DFT results

With GGA-PBEsol, we obtain for triclinic SrCl4 in P-1 (remark: doubtful) an electron band mass of 1.32 m₀.
Calculations on Te replacing As (TeAs) (next to 4 In) in orthorhombic Ga2In5P5As2 in Imm2 (on 1 of 4 sublattice sites) with HSE yield a theoretical E_LUMO − E_HOMO of 0.000 eV.
With r²SCAN, we obtain for the (101) face of tetragonal ZnCoSrP in P4/nmm (film thickness 7.0 Å) a density of states within about 0.2 eV of the Fermi energy of 0.418 states/eV per atom and a highest spin magnetic moment among all atomic sites of 0.000 μ_B.
Calculations on Zn4STe3 in Cm with r²SCAN yield an enthalpy of formation of -0.63 eV atom⁻¹.
Calculations on Ta substituting for Ti in Mg2TiGa in P4/mmm (1 in 8) with rMS-RPBEl (remark: doubtful: it includes the strain energy of another functional's geometry) yield a substitution energy E_sub of 0.86 eV.
Calculations on the (001) face of tetragonal ordered Mg0.5Zn0.5O in I4_1/amd (film thickness 4.3 Å) with HSEsol yield an E_vac − E_CBM of 2.81 eV.
With BEEF-vdW, we obtain for tetragonal Al5AgTi2 in P4/mmm a density of states within about 0.4 eV of the Fermi energy of 0.443 states/eV per atom.
Calculations on the (001) face of cubic RhNaF6 in Fm-3m (film thickness 4.2 Å) with r²SCAN yield a net spin moment of 0.25 Bohr magnetons per atom.